DFT results

Ru2CoCuAl2(110) surface in No. 123, thickness t = 8.2 Å
functional: SG4
work function Φ: 4.77 eV

MgTb(110) surface in No. 221, thickness t = 8.0 Å
functional: PBEsol
work function Φ: 3.43 eV

Sr2CaMg3, thin (110)-oriented layer, about 9 Å thick, orientation given in the ordered crystal's axes, with barium in place of the outermost calcium
functional: optB86b-vdW
work function Φ: 2.94 eV

Y2ScN3(11-20) surface in No. 164, thickness t = 5.0 Å
functional: SOGGA
work function Φ: 2.87 eV

Ta3Mo5(100) surface in No. 139, thickness t = 9.0 Å
functional: HSE06
work function Φ: 4.62 eV

Ba2ScO4(100) surface in No. 139, thickness t = 4.1 Å
functional: r²SCAN
work function Φ: 4.30 eV

AgCu2Sn4, thin (10-11)-oriented layer, approximately 7 Å thick, indexed in the unit cell of the ordered structure
functional: PBEsol
work function Φ: 4.21 eV

SrZnSb2(010) surface in No. 62, thickness t = 10.9 Å
functional: MGGAC
remark: doubtful
work function Φ: 4.09 eV

RuPtNiAl3 in P4mm, (110) surface, 4.3 Å film
functional: r²SCAN
work function Φ: 4.88 eV

CuFeSb, thin (11-20)-oriented layer, film thickness ~8 Å
functional: r²SCAN
work function Φ: 4.49 eV

Ca2AlSi(010) surface in No. 38, thickness t = 6.6 Å
functional: HSE06
work function Φ: 3.42 eV

IrRhNi2Al4(11-20) surface in No. 166, thickness t = 8.3 Å
functional: r2SCAN+rVV10
work function Φ: 4.99 eV

CoIn in P6/mmm, (10-10) surface, 10.4 Å film
functional: HISS
work function Φ: 3.91 eV

Sr4Mg3Ag(110) surface in No. 123, thickness t = 8.6 Å
functional: HISS
work function Φ: 2.76 eV

Pd2Au8Ag, thin (110)-oriented layer, about 8 Å thick, orientation given in the ordered crystal's axes, with copper in place of the outermost gold
functional: r²SCAN
work function Φ: 4.85 eV

Fe6Co(0001) surface in No. 166, thickness t = 17.0 Å
functional: PBEsol
work function Φ: 4.15 eV

HfTiNbN3(11-20) surface in No. 156, thickness t = 7.7 Å
functional: HSE06
work function Φ: 3.05 eV

PdCo2Ge2(100) surface in No. 127, thickness t = 10.2 Å
functional: r²SCAN
remark: doubtful
work function Φ: 4.81 eV

IrCuO4 in I41md, (110) surface, 8.8 Å film
functional: LDA
work function Φ: 6.86 eV

WRu5 in P-62m, (10-10) surface, 8.2 Å film
functional: HSE12s
work function Φ: 4.33 eV

LaIrSn(10-10) surface in No. 189, thickness t = 19.3 Å
functional: PBEsol
work function Φ: 2.91 eV

Ca3Ga4Al2 in C2/m, (010) surface, 4.4 Å film
functional: r²SCAN
work function Φ: 2.64 eV

NbCoP(100) surface in No. 62, thickness t = 6.1 Å
functional: r²SCAN
work function Φ: 4.68 eV

Co2PtNi2, thin (001)-oriented layer, approximately 8 Å in thickness, {110}-oriented in the parent tetragonal frame, iron in place of the outermost cobalt
functional: HISS
work function Φ: 3.48 eV